{"formula": "tetragonal mercury beryllium selenide (HgBeSe2)", "sg": "I-42d", "xc": "HSE06", "magnetic moment per atom [μ_B/atom]": 0.00}
{"formula": "tetragonal Ca4As2S", "sg": "I-42d", "xc": "r2SCAN+rVV10", "magnetic moment per atom [μ_B/atom]": 0.00}
{"formula": "FeCoPd6", "sg": "P4/mmm", "xc": "r2SCAN", "magnetic moment per atom [μ_B/atom]": 0.95}
{"formula": "tetragonal Ni-Zn-Ga compound NiZnGa4", "sg": "I4/mcm", "xc": "r2SCAN+rVV10", "magnetic moment per atom [μ_B/atom]": 0.00}